Simulation summary

We ran ωB97M-V//ωB97X-D3(BJ) on the gas-phase dissociation TaMeCl3⁻ → TaCl3⁻ + CH3 (remark: not checked against measurements; a ground state's spin is unsure) and found that its dissociation energy at 0 K is 2.99 eV.
We ran PBE0-D3(BJ)//ωB97X-D3(BJ) on the F⁻ + SnI3⁺ ion-pair channel of gas-phase SnFI3 under electron impact (remark: not checked against measurements) and found that its thermochemical threshold energy at 0 K is 8.76 eV.
We ran r2SCAN on a free-standing (110) slab, 0.81 nm thick, of nickel monoaluminide (Pm-3m) (4 atomic layers, 300 K, current along [001], by projection on atomic spheres) and found that its share of the ballistic conductance (layer 1 from the top, Al/Ni) is 26.1 % and its share of the ballistic conductance (layer 2 from the top, Al/Ni) is 23.9 %.
When a Zn atom (neighbours O at 1.90, 1.92, 1.99 and 2.12 Å; nearest metal Ga at 2.83 Å; 6.59 Å from the defect) at an O vacancy (charge +1; the missing O was bonded to 3 In and 1 Zn; nearest metals In at 2.3 Å, In at 2.4 Å, Zn at 2.5 Å, In at 2.8 Å and Ga at 3.0 Å) in amorphous In-Ga-Zn oxide (In:Ga:Zn = 2:1:3) is calculated with LAK on r²SCAN geometries (remark: not checked against measurements; a learned potential made the glass; the isotropic part lacks core polarization; this form is never the stable one in HSE06), the isotropic ⁶⁷Zn hyperfine coupling is -8.7 MHz, the principal ⁶⁷Zn hyperfine value (smallest in size) is -7.8 MHz, the principal ⁶⁷Zn hyperfine value (middle in size) is -8.8 MHz and the principal ⁶⁷Zn hyperfine value (largest in size) is -9.5 MHz.
When an In atom (in ClIn; bonded to Cl, and to 2 Ru of the surface) of reacted InCl3 (split into ClIn (on Ru) and 2 × Cl (on Al and Ru)) on pristine RuAl (110) facet (coverage 1.00 per nm²) is calculated with RPBE ΔSCF on r²SCAN+rVV10 geometries (remark: not checked against measurements; other products may be lower), the core-level In 3d5/2 binding-energy shift (relative to In bonded to 3 Cl in gaseous InCl3, after adding the adsorbate-free surface's work function) is -4.64 eV.
We ran harmonic transition-state theory on RPBE//rev-vdW-DF2 on the reaction Rh(acac)(CO)2* → Rh(acac)(CO)* + CO* on Al/Rh-terminated RhAl(110) (acac: acetylacetonate) and found that its log10 of the forward rate constant in s⁻¹ (200 °C) is 12.6, its log10 of the forward rate constant in s⁻¹ (300 °C) is 12.9, its log10 of the forward rate constant in s⁻¹ (400 °C) is 13.1, its log10 of the backward rate constant in s⁻¹ (300 °C, per site at unit coverages) is 2.3 and its log10 of the reaction probability per collision from the gas (300 °C) is -4.1.
When the gas-phase dissociation TaCl4(dmp)⁻ → TaCl4 + dmp⁻ (dmp: 3-dimethylaminopropyl) is calculated with ωB97M-V//ωB97X-D3(BJ) (remark: not checked against measurements), the dissociation energy at 0 K is 5.25 eV.
We ran PBE0-D3(BJ)//ωB97X-D3(BJ) on the gas-phase dissociative electron attachment e⁻ + HCOOMe → CH3OCO⁻ + H (parent molecule: methyl formate) (remark: not checked against measurements) and found that its thermochemical threshold energy at 0 K is 2.97 eV.
When a surface Ti atom (bonded to 5 O; 1.7 Å below the surface's top heavy atom; one of 9 alike) of hydroxylated anatase TiO2(001), with 4.7 terminal OH per nm² is calculated with HSE06 ΔSCF on r²SCAN+rVV10 geometries (remark: the real surface's full reconstruction is left out; its calibration, in a metal, may not carry over; less sure for a transition metal in a compound), the core-level Ti 2p3/2 binding energy (from the vacuum level, calibrated to one measured line) is 463.44 eV.
We ran ωB97X-D3(BJ) on the first-order saddle point on the gas-phase potential energy surface for H2O + Si(NH2)4 → NH3 + Si(OH)(NH2)3 (singlet path; second reactant: a molecular model of an amino group; surface modeled: silicon nitride) and found that its magnitude of the imaginary frequency is 997 cm-1 and its total Hirshfeld charge on the first reactant's atoms is -0.08 e.
When Pb_{Ga} in zinc-blende gallium arsenide (F-43m) (charge +1) is calculated with r2SCAN, the displacement of Pb from the lattice site is 0.00 Å.
We ran binary-encounter-Bethe (BEB) theory on Hartree-Fock orbitals with an ωB97M-V threshold on gaseous PtMe (name: methylplatinum) (remark: not checked against measurements; its ionization threshold is unsure; Hartree-Fock's electronic state may differ from DFT's) and found that its total electron-impact ionization cross section at 10 eV is 0.134 Å², its total electron-impact ionization cross section at 12 eV is 0.814 Å², its total electron-impact ionization cross section at 15 eV is 2.20 Å², its total electron-impact ionization cross section at 20 eV is 4.57 Å², its total electron-impact ionization cross section at 30 eV is 7.48 Å² and its total electron-impact ionization cross section at 50 eV is 9.66 Å².